DFT results

Calculations on antimonselite (Sb2Se3) with r2SCAN+rVV10 yield an energy above hull of 68 meV/atom, a cohesive energy of 2.96 eV/atom, a density of 5.35 g/cm³ and a formation energy with spin-orbit coupling of -0.215 eV/atom. Measurements on it find a cohesive energy of 2.82 eV per atom (heats of formation), a density of 5.81 g/cm³ (orthorhombic, 298 K) and a formation enthalpy of -127 kJ/mol (orthorhombic).

Calculations on monoclinic NiAu2F8 (space group C2) with r2SCAN+U+rVV10 shifted to the HSE06 gap yield an onset of direct absorption at 1 per μm of 4.02 eV, a calculated onset above band gap of 0.11 eV, an onset of direct absorption at 10 per μm of 4.64 eV, a direct absorption at 589 nm of 0.00 per μm and an efficiency of an ideal solar cell 0.5 μm thick by direct absorption of 0.0 %.

Calculations on Cu3(SeO3)2Br2 (space group C2/m) with r2SCAN+rVV10 yield a volume of 16.2 Å³ per atom.

With DFT-r2SCAN, we obtain for cubic SrIn2O4 (space group Fd-3m) a shear modulus of 30.8 GPa, a Young's modulus of 85.7 GPa, a Poisson ratio of 0.39, a density of 5.96 g/cm³, a hydrostatic bulk modulus of 129 GPa and a universal anisotropy index of 2.7.

With DFT-r2SCAN, we obtain for BaWTeO5F2 (space group P21/c) an electron mass (along c) of 2.1 m_e, an electron mass (along b) of 4.2 m_e and an electron mass (normal to the bc plane) of 21 m_e.

With DFT-r2SCAN, we obtain for Hf2CuSi (space group P21/m) a permittivity at 633 nm (ε1) of -1.5 and a permittivity at 633 nm (ε2) of 14.

Calculations on monoclinic MoSbOF9 (space group P2_1/c) with r2SCAN+rVV10 yield a density of 3.96 g/cm³.

With DFT-r2SCAN, we obtain for cubic TiRhIrGa (space group F-43m) a nearest neighbours (Rh–Ga) of 2.65 Å and a nearest neighbours (Ti–Ir) of 2.65 Å.

With r2SCAN+rVV10, we obtain for Ba8As5H (space group I-4) a volume of 34.4 Å³ per atom.

Calculations on trigonal Sr6N3Cl2F (space group P-3m1) with DFT-r2SCAN yield a distance to the next valence band of 0.00 eV.

Calculations on cubic Fe2CoGa (space group F-43m) with DFT-r2SCAN yield a bulk modulus of 173 GPa.

With DFT-r2SCAN, we obtain for monoclinic HoP5O14 (space group C2/c) an electron density of states mass of 0.55 m_e, an effective density of conduction states at 300 K of 1e+19 per cm³, a distance to the next conduction band of 0.61 eV, a hole mass of 7.5 m_e, a hole density of states mass of 5.3 m_e and an effective density of valence states at 300 K of 3.1e+20 per cm³.

With DFT-r2SCAN, we obtain for tetragonal Ba12Sr3Ca (space group P4/mmm) a hydrostatic bulk modulus of 9.7 GPa.

Calculations on tetragonal Ni5AuAl4 (space group P4/mmm) with DFT-r2SCAN yield a volume of 12.2 Å³ per atom.

Calculations on triclinic SnN2F4 (space group P-1) with r2SCAN+rVV10 yield an electron density of states mass of 1.9 m_e, an effective density of conduction states at 300 K of 6.6e+19 per cm³, a distance to the next conduction band of 3.51 eV, a hole mass of 6.2 m_e, a hole density of states mass of 9.9 m_e and an effective density of valence states at 300 K of 7.8e+20 per cm³.

With r2SCAN+rVV10, we obtain for monoclinic C6H4BF3O2 (space group P2_1/c) a mean Bader charge (C) of 0.18 e, a mean Bader charge (H) of 0.39 e, a mean Bader charge (B) of 2.31 e, a mean Bader charge (O) of -1.44 e and a mean Bader charge (F) of -0.69 e.